DFT results

Pt3TeSe5 in P3m1, Cl substituting for Se (site 4 of 5), 20% Cl by rev-vdW-DF2 => density of electronic states g(E) within roughly 0.4 eV on either side of the Fermi level 0.455 states/eV per atom
Si2GeSn in P-6m2, Sb substituting for Sn, 1 in 8 by DFT (r2SCAN) => density of electronic states g(E) within roughly 0.4 eV on either side of the Fermi level 0.140 states/eV per atom
rutile-type osmium(IV) oxide, substitutional N on the O site, 1 of 16 replaced by DFT (PBEsol) => density of electronic states g(E) within roughly 0.4 eV on either side of the Fermi level 0.573 states/eV per atom
monoclinic TiVCo2Si2 in P21/m by DFT (PBE) => density of electronic states g(E) within roughly 0.4 eV on either side of the Fermi level 0.724 states/eV per atom
hexagonal HfMoN2 in P-6m2, substitutional Zr on the Hf site, with 11.1% zirconium by DFT (PBEsol) => density of electronic states g(E) within roughly 0.4 eV on either side of the Fermi level 0.295 states/eV per atom
FeCoNi in I4mm, Pt substituting for Co, 1 in 9 by DFT (PBE) => density of electronic states g(E) within roughly 0.4 eV on either side of the Fermi level 1.073 states/eV per atom, degree of spin polarisation around E_F -52.99 %, net magnetic moment of the simulation cell (spin only) 42.26 μ_B, largest on-site spin moment 2.591 μ_B
MnP-type palladium monogermanide by DFT (PBE) => density of electronic states g(E) within roughly 0.4 eV on either side of the Fermi level 0.300 states/eV per atom
double perovskite barium magnesium rhenium oxide, neutral Ba vacancy, 30-atom host supercell by DFT (PBE) (remark: doubtful) => density of electronic states g(E) within roughly 0.4 eV on either side of the Fermi level 0.189 states/eV per atom, degree of spin polarisation around E_F 4.88 %
Ti4Nb2C3N3 in Pm by DFT (PBE) => density of electronic states g(E) within roughly 0.4 eV on either side of the Fermi level 0.335 states/eV per atom
ZrHf5N6 in C2/m by DFT (PBE) => density of electronic states g(E) within roughly 0.4 eV on either side of the Fermi level 0.294 states/eV per atom
LiIr3 in Imm2 by DFT (LDA) => density of electronic states g(E) within roughly 0.4 eV on either side of the Fermi level 0.691 states/eV per atom
rock-salt yttrium monobismuthide in Fm-3m, neutral Bi vacancy, 32-atom host supercell by DFT (PBEsol) => density of electronic states g(E) within roughly 0.4 eV on either side of the Fermi level 0.274 states/eV per atom
monoclinic BiSb3Te6 in Cm, neutral Te vacancy (next to 1 Bi and 2 Sb), 30-atom host supercell by r2SCAN+D3(BJ) (remark: doubtful: the average over energy may be far from the value at the Fermi level itself, and can even change the other way) => density of electronic states g(E) within roughly 0.4 eV on either side of the Fermi level 0.136 states/eV per atom
hexagonal ZrWC2 in P-6m2 by LDA (VWN) => density of electronic states g(E) within roughly 0.4 eV on either side of the Fermi level 0.580 states/eV per atom
orthorhombic IrCoNiSi6 in Imm2, neutral Co antisite on the Ir site, 36-atom host supercell by DFT (r2SCAN) => density of electronic states g(E) within roughly 0.4 eV on either side of the Fermi level 0.235 states/eV per atom
orthorhombic ScTaH2 in Pmmm, substitutional Bi on the Sc site, 25% Bi doping, -0.75% biaxial strain in the (001) plane ({001} in the parent tetragonal cell) by DFT (r2SCAN) => density of electronic states g(E) within roughly 0.4 eV on either side of the Fermi level 0.429 states/eV per atom